{"compound": "C-type iron(III) metaphosphate", "method": "HSE06, on the structure from r2SCAN+U", "electronic permittivity": 2.82}
{"compound": "cubic Ni₆ZnSn", "space_group": "Fm3̄m", "method": "r²SCAN", "largest atomic moment [μB]": 0.37, "magnetisation [T]": 0.23, "size of the spin polarisation at Fermi level [%]": 62, "lead of parallel spins over the best other order [meV per magnetic atom]": 18}
{"compound": "orthorhombic IrAsS", "space_group": "Pca2₁", "method": "r²SCAN", "energy of formation [eV/atom]": -0.70}
{"compound": "monoclinic Sr₂Co₂Ge₂N", "space_group": "C2/m", "method": "r²SCAN", "largest atomic moment [μB]": 1.19, "magnetisation [T]": 0.00, "size of the spin polarisation at Fermi level [%]": 0.00, "lead of parallel spins over the best other order [meV per magnetic atom]": -11}
{"compound": "tetragonal KAlTe₂", "space_group": "I4/mcm", "method": "r²SCAN", "shear modulus [GPa]": 14, "Young's modulus [GPa]": 34}
{"compound": "hexagonal Ba₂CrNbO₆", "space_group": "P6₃/mmc", "method": "Boltzmann equation in r2SCAN", "remark": "without scattering by spins", "ratio of the lattice thermal conductivity in r2SCAN at 300 K in the best direction to that in the worst": 1.07, "lattice thermal conductivity in r2SCAN at 300 K in the worst direction [W/(m K)]": 5.02, "mean lattice thermal conductivity at 300 K by the Boltzmann equation in r2SCAN [W/(m K)]": 5.26}
{"compound": "MgPdTe", "space_group": "F-43m", "system": "temperature: 300", "method": "r²SCAN", "share of the heat-carrying phonons' scattering that is by four-phonon collisions at 300 K by the Boltzmann equation in r2SCAN [%]": 14.3, "free path beyond which half of the heat is carried at 300 K by the Boltzmann equation in r2SCAN [nm]": 31.8}
{"compound": "tetragonal SrCa₂Mg", "space_group": "P4mm", "method": "r²SCAN", "volume [Å³/atom]": 40.4}
{"compound": "clinopyroxene magnesium metagermanate", "method": "Boltzmann equation in r2SCAN", "share of the lattice thermal conductivity that is tunnelling between modes at 300 K by the Boltzmann equation in r2SCAN [%]": 3.92, "ratio of the best direction's lattice thermal conductivity to the worst's at 300 K by the Boltzmann equation in r2SCAN": 1.83, "lattice thermal conductivity in its worst direction at 300 K by the Boltzmann equation in r2SCAN [W/(m K)]": 9.86, "mean width of the phonons, as a share of their frequency, at 300 K by the Boltzmann equation in r2SCAN [%]": 1.12, "mean lattice thermal conductivity in r2SCAN at 300 K [W/(m K)]": 12.72}
{"compound": "chalcopyrite ZnSnP2", "space_group": "I-42d", "method": "PBEsol, with HSE06's band energies", "acoustic phonons' share of the holes' resistance, to the nearest 5% [%]": 20, "momentum relaxation time of holes [fs]": 75, "hole mobility along c, where the crystal is tetragonal, trigonal or hexagonal [cm²/(V s)]": 260, "hole mobility from full matrix elements, along the best axis [cm²/(V s)]": 260, "size of the Seebeck coefficient with 10¹⁸ holes per cm³, by that model [μV/K]": 450, "holes' density-of-states mass on HSE06's bands [mₑ]": 0.89}
{"compound": "monoclinic Pd₄Cu₃", "space_group": "C2/m", "system": "(0 1 0) slab", "method": "r²SCAN", "surface energy [J/m2]": 1.62}
{"compound": "triclinic CuV₂O₆ (copper metavanadate)", "space_group": "P1̄", "method": "HSE06, on the structure from r2SCAN, of the electrons alone, at long wavelengths", "refractive index in HSE06": 2.118, "birefringence in HSE06": 0.151}